(100)-oriented HfF4 surface, reaction HfI* + F* + HI(g) → HfI2* + HF(g) at a top Hf atom (originally bonded to 6 F), simulation cell with a 1.52 nm² cross-section parallel to the surface
functional: ωB97M-V//r2SCAN+rVV10
remark: not checked against measurements; a state may be metastable
reaction energy of ligand uptake: 0.39 eV

reaction of the silicon oxynitride model cluster Si(OSiH3)(NH2)2-NHSiH3 with HF in water to break the Si–N bond, with 3 extra explicit water molecules and 1 M etchant, via an associative route other than the lowest route identified
functional: ωB97M-V/SMD//B3LYP-D4
remark: this method missed its lab check; ωB97M-V's Si-N barriers are far below those from measured etch rates
effective activation Gibbs energy at 25 °C (maximum rise above the lowest preceding minimum, reactants included): 76.5 kJ mol⁻¹

breaking of the W-O bond in a cluster model of WO3, WO2(OH)-OWO2OH, by aqueous H2O2 along a pathway that preserves the latter's O-O bond, 3 extra explicit H2O, [etchant] = 1 M, incoming ligand coordinates to the metal first
functional: ωB97M-V/SMD//B3LYP-D4
remark: this method missed its lab check; a lower path may exist; the metal has fewer neighbors than in many solids, so may react far more easily than its film; the metal may hold too few waters; ωB97M-V's barriers on metals are below measured ones; forms with a further bridge, which can be much lower, were left out
gas-phase electronic contribution to the activation free energy at 25 °C: 109.4 kJ mol⁻¹
implicit-solvent correction to the activation free energy at 25 °C: -35.2 kJ mol⁻¹
ZPE part of the Gibbs barrier (25 °C): -10.0 kJ mol⁻¹
thermal enthalpy term in the activation free energy at 25 °C: -3.4 kJ mol⁻¹
entropy correction (-TΔS) to the Gibbs activation energy at 25 °C: 5.6 kJ mol⁻¹

(2×1) Si(100) with H on every dimer atom, one each, etch step (*Si)2SiCl2 → the surface without it + SiCl2(g) (SiCl2 leaving; once the site has reacted with 1 HCl), simulation cell with a 1.18 nm² cross-section parallel to the surface
functional: HSE06-D3(BJ)//r2SCAN+rVV10
remark: r2SCAN+rVV10 missed its lab check on barriers; a spin crossing wasn't calculated; the saddle may be that of another motion
overall barrier including desorption (largest rise from any state to a later one): 3.75 eV

coherent interface of C54 TiSi2(001) with O-terminated α-quartz SiO2(0001), interface built from 1 and 1 surface cells respectively, rotated 0.1° relative to each other, SiO2 strain components -2.9% and -3.4%, shortest cell edge a and longest c
functional: RPBE
remark: the same calculation in r2SCAN missed its lab check; an idealized interface; the partner is strained, as a thick film wouldn't be; the bare oxygen-rich face may have a lower form; its electronic or magnetic state is unsure
W_sep (each side retains its interfacial atoms): 5.30 J/m2

orthorhombic GeHfMo (Pnma), r2SCAN cell and atomic positions, with c > a > b
functional: r2SCAN + SOC + Boltzmann transport with a constant relaxation time
remark: the same calculation in r2SCAN missed its lab check on Hall coefficients for a constant mean free path; a component's sign depends on the scattering that is assumed
ordinary R_H (B ∥ a, B → 0, 295 K): -2.06 ×10⁻¹⁰ m³/C
ordinary low-field Hall coefficient R_H for B ∥ b at 295 K (negative for electrons): -8.96 ×10⁻¹⁰ m³/C
ordinary Hall coefficient R_0 in the low-field limit (T = 295 K, H ∥ c, negative for electrons): 1.22 ×10⁻¹⁰ m³/C
ordinary Hall effect (OHE) coefficient averaged over orientations at 295 K (weak field, negative for electrons): -3.27 ×10⁻¹⁰ m³/C

the Σ99 (771)[1-10] symmetric tilt grain boundary in fcc Cu
functional: DFT-r2SCAN
remark: this method missed its lab check
excess energy of the grain boundary per unit area: 0.696 J/m2
BFV (boundary free volume per unit area): 0.25 Å

unsupported 7-cation-layer (001) slab cleaved from ferroelectric o-Hf0.5Zr0.5O2 (Pca21), bulk polarization along c, layer-by-layer Hf/Zr ordering, no adsorbates, face labels follow the as-cut polarization
functional: LDA on r2SCAN+rVV10 geometries
remark: not checked against measurements; the film left that phase as it relaxed, and what it became depends on the search
surface excess energy per unit area relative to the parent crystal, averaged over both sides: 1.953 J/m2
total energy relative to the bulk m-phase (P21/c): 504.5 meV per cation
E_vac(P+ face) − E_vac(P− face): 0.09 eV

gaseous RhCl(NH2), name: amidochlororhodium
functional: PBE0-D3(BJ)//ωB97X-D3(BJ)
remark: a ground state's spin is unsure
relative electronic energy of the quartet state (doublet = 0): -0.04 eV

isolated neutral O–Tc diatomic system, lowest-energy state found, zero impact parameter, as a function of c.m. collision energy
functional: scalar-relativistic r2SCAN
remark: not checked against measurements
distance of closest approach at 300 eV: 0.641 Å
distance of closest approach at 1000 eV: 0.4396 Å
distance of closest approach at 3000 eV: 0.2871 Å

SiH3SiH2SiH2 adsorbed on NiSi(111) exposing both Ni and Si atoms
functional: rev-vdW-DF2
q_ads (Bader): 0.00 e
ΔWF on adsorption, 1.16 nm² per adsorbate: -0.28 eV
harmonic ν_max of the adsorbate: 2143 cm-1

clean beta-phase Ga2O3(010) substrate after TaCl5 adsorption, adsorbed without dissociation, 0.73/nm²
functional: r2SCAN+rVV10
remark: partly dissociated, with a bond stretched by over 18%; the surface is metastable, as it has a lower form; at best metastable, as a reacted form is lower in r2SCAN+rVV10
energy cost of deforming the surface to its adsorbed geometry: 2.05 eV
adsorbate contribution to the deformation energy: 4.04 eV
interaction energy of the deformed adsorbate and surface: -9.87 eV
E_ads,nl (nonlocal dispersion part of the adsorption energy): -0.70 eV
ΔZPE of adsorption: 0.03 eV
highest-frequency harmonic mode of the adsorbate: 412 cm-1

tetragonal Al2Pd5Y (I4/mmm), r²SCAN geometry
functional: DFT-r2SCAN
⟨v_F⟩: 7.06 ×10⁵ m/s

reaction P2* → 2 P* on Ni-terminated δ-Ni2Si(100) (axes b < a < c)
functional: optB88-vdW//rev-vdW-DF2
remark: the same calculation in rev-vdW-DF2 missed its lab check; the saddle has no imaginary mode on a rigid slab; the barrier may be too low, as DFT didn't follow the whole path
E_a from the adsorbed reactant: 0.29 eV

surface reaction CH2C(C)C(C)CH2O_ads → CH2C(C)C(C)CH2_ads + O_ads on single-crystal Ru(0001)
functional: harmonic transition-state theory on optB88-vdW//rev-vdW-DF2
remark: the same calculation in rev-vdW-DF2 missed its lab check on barriers
log10 of the forward rate constant in s⁻¹ at 200 °C: 9.0
log10 of the forward rate constant in s⁻¹ at 300 °C: 9.7
log10 of the forward rate constant in s⁻¹ at 400 °C: 10.3
lg(k_rev/s⁻¹) at 300 °C, site-normalised, unit coverages: -1.1

tetragonal Ta (P42/mnm), Si hopping between interstitial positions
functional: PBEsol on r2SCAN geometries
remark: not checked against measurements
formation energy of the highest transition state for Si migration, referenced to bulk Si: 2.24 eV